DFT results

transition-state theory on optB88-vdW//r2SCAN+rVV10 (no better than guessing on published processes) gives the initial uptake of SiCl4 with no inhibitor on bare Si(100), with buckled dimers (p(2×2)) versus amorphous Si3N4 with 4.3 NH2 and 4.3 NH per nm² (precursor at 10 Pa) (remark: r2SCAN+rVV10 missed its lab check on sticking probabilities; first steps on ideal surfaces, not a film's selectivity; one patch of a glass that a learned potential made; the slab has a lower form; this approach missed its lab check on selectivity; uptake on bare Si may be too low) a log10[r<sub>uptake</sub>(bare Si)/r<sub>uptake</sub>(Si<sub>3</sub>N<sub>4</sub>)] at 400 °C of -1.4, a log10[r<sub>uptake</sub>(bare Si)/r<sub>uptake</sub>(Si<sub>3</sub>N<sub>4</sub>)] at 500 °C of -1.2 and a log10[r<sub>uptake</sub>(bare Si)/r<sub>uptake</sub>(Si<sub>3</sub>N<sub>4</sub>)] at 600 °C of -1.8.